Simulation summary

formula  space group  system  method  result
AlScSi2  P-3m1, trigonal  -  OFR2  average volume per atom 17.6 A^3/atom
CuGeF6  P-31c  -  r²SCAN  a-axis lattice constant 4.811 Å; length of lattice vector c 8.997 Å; D_calc 4.607 g/cm^3; ⟨d_NN⟩ 1.832 Å
ZnGeTe2  P4/mmm, tetragonal  -  r²SCAN  D_calc 6.564 g/cm^3; ⟨d_NN⟩ 2.919 Å; a-axis lattice constant 4.127 Å; length of lattice vector c 5.839 Å; average of the 6 shortest interatomic distances from the Zn site 2.919 Å
Zn2CuRu  P4_2/mmc, tetragonal  -  r²SCAN  average volume per atom 13.0 A^3/atom
BiLiCa  P6_3/mmc, hexagonal  -  GGA-PBEsol  arithmetic mean of the Voigt and Reuss shear moduli 28.08 GPa; E_Hill 66.43 GPa; elastic stiffness c11 83.56 GPa; elastic stiffness c12 17.50 GPa; elastic stiffness c13 20.02 GPa; elastic stiffness c33 44.29 GPa
NaK2SbO4  I-4, tetragonal  -  B1WC  theoretical band gap E_g 4.32 eV
Mn4AgAl5  P4/mmm  -  PET-OMat-S (machine-learned potential)  E_f -0.26 eV atom⁻¹
Y2SrS3  P-3m1, trigonal  input structure: variant 1 in space group P-3m1  r2SCAN-L  theoretical band gap E_g 0.00 eV